We ran PBE on TaNbC (space group P3m1, trigonal) (P3m1 order with 10% unlike pairs) and found that its formation energy is -0.61 eV/atom.